| formula | space group | functional | result |
|---|---|---|---|
| Pb4SnSe5 | I4/m | r2SCAN+rVV10 | bulk modulus 54 GPa |
| monoclinic KTlCdSe3 | Cc, monoclinic | r2SCAN+rVV10 | shear modulus 11 GPa; Young's modulus 28 GPa |